First-principles data

## orthorhombic YInAsBr$_{3}$ (space group Pmmm)
rSCAN results
remark: doubtful: it includes the strain energy of another functional's geometry
E$_{mix}$ (ref. Y$_{2}$AsBr$_{3}$ and In$_{2}$AsBr$_{3}$, both P4/mmm): -10.95 meV per atom